crystal	space group	case	theory	remark	result
Ag2AuAl	P4/mmm	-	r2SCAN meta-GGA	-	incompressibility 118 GPa
tetragonal CuRh<sub>4</sub>Mo	I422	-	BEEF-vdW	-	R(589 nm) 63.17 %; 589 nm refractive index 3.884; extinction coefficient κ (λ = 589 nm) 4.281; 193 nm refractive index 0.826; extinction coefficient κ (λ = 193 nm) 2.099
rhombohedral Zn<sub>2</sub>SeTe	R3m	R3m ordered phase, 50% dissimilar pairs	DFT (PBEsol)	-	relative energy vs. the R3m ordering with 25% heteroatomic pairs 1.773 meV atom⁻¹
Ni5PdGe3	Amm2	-	MACE-MPA-0 (machine-learned potential)	doubtful: it relaxed to a cell whose proportions differ from the given one's by over 8%	ΔH<sub>f</sub> -0.32 eV/atom
orthorhombic Pd<sub>4</sub>ZrW<sub>2</sub>Ge<sub>2</sub>Si<sub>2</sub>	Immm	-	r2SCAN meta-GGA	-	cell volume per atom 15.5 Å^3/atom
trigonal Zr<sub>2</sub>TiSe<sub>3</sub>Te<sub>3</sub>	P3m1	fixed HfZr<sub>2</sub>Se<sub>3</sub>Te<sub>3</sub> cell	r²SCAN+rVV10	-	mean distance to the closest neighbouring atom 2.761 angstrom; mean bond length between the Ti site and its 6 nearest neighbours 2.630 angstrom
rhombohedral Al<sub>3</sub>Ga<sub>5</sub>N<sub>4</sub>As<sub>4</sub>	R3m	-	SevenNet-0 (machine-learned potential)	-	stiffness matrix element C44 29.54 GPa; ν (Hill average) 0.339; Vickers hardness H<sub>V</sub> from an empirical formula 4.197 GPa; polycrystalline P-wave velocity 4.817 km/s; polycrystalline transverse sound velocity 2.376 km/s; elastic Debye temperature θ<sub>D</sub> 311.6 K
monoclinic In<sub>8</sub>Ge<sub>3</sub>	C2/m	-	r2SCAN meta-GGA	-	calculated density 7.052 g cm⁻³; mean distance to the closest neighbouring atom 3.040 angstrom; mean bond length between the Ge site and its 12 nearest neighbours 3.249 angstrom